Q: What does DFT (PBEsol) give for Na₂InSn (No. 216)?
A: The density of electronic states g(E) within roughly 0.2 eV on either side of the Fermi level is 0.592 states/eV per atom, the avg. Fermi velocity vF is 6.736 10⁵ m/s, the single-crystal elastic constant C11 is 25.61 GPa, the single-crystal elastic constant C12 is 30.05 GPa and the single-crystal elastic constant C44 is 8.39 GPa.

Task: estimate the DFT (PBEsol) result for ordered Ge₀.₁Si₀.₉ (No. 82) (remark: doubtful).
Answer: CBM effective mass 0.26 m_0

Task: estimate the EAM (force field) result for Ni₂Cu (No. 139).
Answer: cell volume per atom 13.9 A^3/atom

Task: estimate the DFT (PBEsol) result for B11 TiCu (under uniaxial strain of -2% in the [001] direction).
Answer: calculated band gap Eg 0.00 eV

Q: What does PW91 give for BiSb (R3m) (remark: doubtful: so small a gap may close between the k-points)?
A: The calculated band gap Eg is 0.07 eV.

Task: estimate the HSE06@PBE result for LiI (No. 225) ((001) biaxial strain, ε = -1%).
Answer: calculated band gap Eg 5.24 eV
When unstrained LiI (Fm-3m) is measured, the band gap is 6.0 eV.

Task: estimate the DFT (PBEsol) result for TiSnO₄ (No. 65).
Answer: calculated band gap Eg 1.57 eV

Task: estimate the r2SCAN+D3(BJ) result for Zr₂TiSSe₅ (No. 8) (under uniaxial strain of +2% in the [010] direction).
Answer: longest S–neighbour distance in the first coordination sphere 2.558 Å and mean lateral strain ε_lat -0.379 %

Task: estimate the r2SCAN+D3(BJ)-ATM result for α-BaSnP₂O₈ (+2.4% [001] uniaxial strain, lateral dimensions fixed).
Answer: CBM effective mass 0.62 m_0

Task: estimate the MACE-MPA-0 (machine-learned potential) result for ordered Li₂CdSn₀.₅Ge₀.₅S₄ (No. 6) (at 0.5 gigapascals).
Answer: cell volume per atom 22.4 A^3/atom

Q: What does DFT-LDA give for W4SeTe7 (P3m1)?
A: The cell volume per atom is 23.8 A^3/atom.

Q: What does GFN1-xTB (tight binding) give for InGaAlP₃ (No. 8) (under uniaxial strain of -4.5% in the [010] direction)?
A: The cell volume per atom is 22.6 A^3/atom.